PBE predicts that TlBaCl$_3$ (Pnma) has a mass density of 4.28 g/cm3, an E$_{compound}$ − E$_{competing}$ phases of 27 meV atom⁻¹ and an atomization energy per atom of 3.61 eV/atom.
r2SCAN+U+rVV10 gives TiSCl (P1) a ΔH$_f$ of -1.61 eV/atom.